Y₄P₂S₃ [P-6m2, #187], point defect F_S, 1 in every 9 substituted / GGA-PBEsol / calculated E_gap (HOMO-LUMO) 0.000 eV
hafnium tin telluride HfSnTe₄ [I-4, #82], point defect V_Sn[0], -1.2% biaxial strain in the (001) plane, 30-atom supercell / BLYP / calculated E_gap (HOMO-LUMO) 0.152 eV
aluminum orthophosphate (AlPO₄) [I-4, #82], point defect V_P[0], -1.5% biaxial strain in the (001) plane, 48-atom supercell / HSE / calculated E_gap (HOMO-LUMO) 2.958 eV / net magnetic moment of the simulation cell (spin only) 5 Bohr magnetons / highest spin moment of any atom 1.054 Bohr magnetons
cadmium indium vanadium arsenide Cd₂InVAs₄ [I-4, #82] / GGA-PBE / calculated E_gap (HOMO-LUMO) 0.000 eV
alpha-germanium(IV) nitride, point defect C_N (site 3 of 4), 1 in every 16 substituted / r2SCAN+rVV10 / calculated E_gap (HOMO-LUMO) 0.965 eV
Cs2TiF6 [P-3m1], O substituting for F, 8.33% O / HSE / calculated E_gap (HOMO-LUMO) 3.421 eV / net magnetic moment of the simulation cell (spin only) 1 Bohr magnetons / highest spin moment of any atom 0.755 Bohr magnetons
In₇As₆Sb [I-4m2, #119] / GGA-PBEsol / calculated E_gap (HOMO-LUMO) 0.000 eV
Ga₅InAs₅Sb [P3m1, #156] / PBE+D3(BJ) / calculated E_gap (HOMO-LUMO) 0.000 eV
clausthalite (lead(II) selenide), point defect Liᵢ[0], supercell of 32 atoms / LDA / calculated E_gap (HOMO-LUMO) 0.000 eV
Al₂NP [R3m, #160], point defect O_N, 1 in every 7 substituted / mBJ / calculated E_gap (HOMO-LUMO) 0.000 eV
HfSSe [P3m1, #156], point defect Zr_Hf (site 4 of 5), 1 in every 15 substituted / PBE+D3(BJ) / calculated E_gap (HOMO-LUMO) 0.137 eV
tin silicide SnSi₅ [P3m1, #156], point defect V_Si[0] (site 2 of 5), supercell of 24 atoms / GGA-PBEsol / calculated E_gap (HOMO-LUMO) 0.000 eV
Cd2PCl [P3m1] / GGA-PBE / calculated E_gap (HOMO-LUMO) 0.000 eV
iridium cobalt silicide IrCoSi₂ [P2₁, #4], point defect V_Si[0] (next to 3 Co, 4 Ir and 6 Si), supercell of 32 atoms / GGA-PBE (remark: doubtful: the moment doesn't fit the electron count, so bands are partly filled on this k-mesh) / calculated E_gap (HOMO-LUMO) 0.000 eV
hafnium titanium vanadium oxide HfTi₂VO₈ [Pm, #6], point defect v_O[0] (site 4 of 8), supercell of 24 atoms / HSE / calculated E_gap (HOMO-LUMO) 1.415 eV / net magnetic moment of the simulation cell (spin only) 4 Bohr magnetons / highest spin moment of any atom 1.392 Bohr magnetons
In₂PN [P3m1, #156] / GGA-PBE / calculated E_gap (HOMO-LUMO) 0.000 eV
GaB3As3Sb [Pmm2], neutral B vacancy (site 2 of 3), 32-atom cell / GGA-PBE / calculated E_gap (HOMO-LUMO) 0.000 eV
Al₄B₂As₃Sb₃ [P3m1, #156], point defect Cuᵢ[0], supercell of 36 atoms / GGA-PBEsol / calculated E_gap (HOMO-LUMO) 0.000 eV
Cd3SeTe2 [P3m1], Bi substituting for Te (site 3 of 4), 1 in 12 / GGA-PBEsol (remark: doubtful: the moment doesn't fit the electron count, so bands are partly filled on this k-mesh) / calculated E_gap (HOMO-LUMO) 0.000 eV
ordered Ta₀.₂₅Nb₀.₇₅P [C2, #5], point defect O_P (site 3 of 3), 1 in every 16 substituted / GGA-PBE (remark: doubtful) / calculated E_gap (HOMO-LUMO) 0.000 eV
ordered MgZnSi₀.₅Ge₀.₅S₄ [C2/m, #12], point defect V_S[0] (next to 1 Mg, 1 Si and 2 Zn), supercell of 28 atoms / GGA-PBEsol / calculated E_gap (HOMO-LUMO) 0.000 eV
CuPt-ordered InP₀.₅As₀.₅ [R3m, #160], point defect Sn_In (next to 1 As and 3 P), 1 in every 14 substituted / GGA-PBEsol / calculated E_gap (HOMO-LUMO) 0.000 eV
In₃GaAs₃Bi [Amm2, #38], point defect Se_As (next to 2 Ga and 2 In), 1 in every 12 substituted / GGA-PBEsol / calculated E_gap (HOMO-LUMO) 0.000 eV
Cd2STe [P3m1], Al substituting for Cd (next to 1 S and 3 Te), 25% Al / GGA-PBEsol / calculated E_gap (HOMO-LUMO) 0.000 eV